Q: What does vdW-DF3-opt2 give for K2Mo3S13 (P31m)?
A: The mass per unit volume is 2.70 g/cm^3 and the E_hull (compound itself excluded from the hull) is 120 meV per atom.

Q: What does revTPSS give for Zr3O (P6222)?
A: The mass per unit volume is 6.78 g/cm^3 and the density of states at the Fermi energy is 0.64 per eV per atom.

Task: estimate the DFT (r2SCAN) result for KNb8O14 (P-3m1).
Answer: mass per unit volume 5.99 g/cm^3, E_hull (compound itself excluded from the hull) 40 meV per atom, E_coh per atom 6.63 eV/atom and density of states at the Fermi energy 0.40 per eV per atom

Task: estimate the DFT (r2SCAN) result for CuAu2Zn2Ga (P-3m1).
Answer: mass per unit volume 12.13 g/cm^3, E_hull (compound itself excluded from the hull) 81 meV per atom, E_coh per atom 2.87 eV/atom and density of states at the Fermi energy 0.22 per eV per atom

Task: estimate the DFT (r2SCAN) result for Ni3Al2 (I4/mmm).
Answer: mass per unit volume 6.67 g/cm^3, E_hull (compound itself excluded from the hull) 44 meV per atom, E_coh per atom 4.77 eV/atom and density of states at the Fermi energy 0.46 per eV per atom

Task: estimate the r²SCAN+rVV10 result for NaBiSn3(PO4)6 (R3).
Answer: mass per unit volume 4.17 g/cm^3, E_hull (compound itself excluded from the hull) 38 meV per atom and E_coh per atom 5.13 eV/atom

Q: What does DFT (r2SCAN) give for AlSiTe (R-3m)?
A: The mass per unit volume is 3.61 g/cm^3, the E_hull (compound itself excluded from the hull) is 1 meV per atom and the E_coh per atom is 3.82 eV/atom.

Q: What does DFT (r2SCAN) give for NiPd2 (I4/mmm)?
A: The mass per unit volume is 11.03 g/cm^3, the E_hull (compound itself excluded from the hull) is 4 meV per atom, the E_coh per atom is 4.30 eV/atom and the density of states at the Fermi energy is 0.84 per eV per atom.

Task: estimate the DFT (r2SCAN) result for SrThNi4Ge2As2 (P4/mmm).
Answer: mass per unit volume 8.11 g/cm^3, E_hull (compound itself excluded from the hull) 77 meV per atom, E_coh per atom 4.71 eV/atom and density of states at the Fermi energy 0.54 per eV per atom

Task: estimate the r²SCAN+rVV10 result for TlAcS2 (R-3m).
Answer: mass per unit volume 6.67 g/cm^3 and E_coh per atom 4.79 eV/atom

Q: What does DFT (r2SCAN) give for Pb2HfO4 (P42/mbc)?
A: The mass per unit volume is 8.63 g/cm^3, the E_hull (compound itself excluded from the hull) is 16 meV per atom and the E_coh per atom is 5.66 eV/atom.

Task: estimate the r²SCAN+rVV10 result for Ba4SbTe2Br (I4/mmm).
Answer: mass per unit volume 4.93 g/cm^3, E_hull (compound itself excluded from the hull) 12 meV per atom and E_coh per atom 4.23 eV/atom

Task: estimate the r²SCAN+rVV10 result for Hf2ON2 (P1).
Answer: mass per unit volume 10.56 g/cm^3, E_hull (compound itself excluded from the hull) -6 meV per atom and E_coh per atom 7.69 eV/atom

Task: estimate the DFT (r2SCAN) result for La4V3O12(PO4) (P1).
Answer: mass per unit volume 5.04 g/cm^3, E_hull (compound itself excluded from the hull) 11 meV per atom and E_coh per atom 6.54 eV/atom

Task: estimate the DFT (r2SCAN) result for NbRe2C2 (R-3m).
Answer: mass per unit volume 14.13 g/cm^3, E_coh per atom 7.43 eV/atom and density of states at the Fermi energy 0.318 per eV per atom

Task: estimate the DFT (r2SCAN) result for Pt8Zn6Te (P4/mmm).
Answer: mass per unit volume 14.99 g/cm^3, E_hull (compound itself excluded from the hull) 62 meV per atom, E_coh per atom 4.27 eV/atom and density of states at the Fermi energy 0.26 per eV per atom

Task: estimate the DFT (r2SCAN) result for TaMo3PdHg (P2/m).
Answer: mass per unit volume 12.94 g/cm^3, E_hull (compound itself excluded from the hull) 154 meV per atom, E_coh per atom 4.93 eV/atom and density of states at the Fermi energy 0.60 per eV per atom

Q: What does DFT (r2SCAN) give for MgS2O7 (Cc) (no spin)?
A: The mass per unit volume is 2.59 g/cm^3 and the E_coh per atom is 4.53 eV/atom.

Q: What does DFT (r2SCAN) give for Si7C (P-43m)?
A: The mass per unit volume is 2.50 g/cm^3, the E_hull (compound itself excluded from the hull) is 261 meV per atom, the E_coh per atom is 4.85 eV/atom and the density of states at the Fermi energy is 0.02 per eV per atom.

Q: What does DFT (r2SCAN) give for YZrGe2 (P21/m)?
A: The mass per unit volume is 6.54 g/cm^3, the E_hull (compound itself excluded from the hull) is 18 meV per atom, the E_coh per atom is 5.30 eV/atom and the density of states at the Fermi energy is 0.35 per eV per atom.

Task: estimate the DFT (r2SCAN) result for HfZrFe4Si2 (P4/mmm).
Answer: mass per unit volume 9.01 g/cm^3, E_hull (compound itself excluded from the hull) 223 meV per atom and E_coh per atom 5.30 eV/atom

Q: What does hybrid DFT (HSE06) give for KCu7Mn4Ge4Se16 (P1)?
A: The mass per unit volume is 4.95 g/cm^3 and the E_hull (compound itself excluded from the hull) is 42 meV per atom.

Q: What does DFT (r2SCAN) give for ZrNb4O8 (P-6m2)?
A: The mass per unit volume is 6.11 g/cm^3, the E_hull (compound itself excluded from the hull) is 64 meV per atom and the E_coh per atom is 6.94 eV/atom.

Task: estimate the DFT (r2SCAN) result for AuHf7O16 (P1) (no spin).
Answer: mass per unit volume 10.51 g/cm^3 and E_coh per atom 7.14 eV/atom